Computed values

AlSbB₂O₆ [C2/c] / r2SCAN, calibrated / antimony-121 chemical isomer shift -13.00 mm/s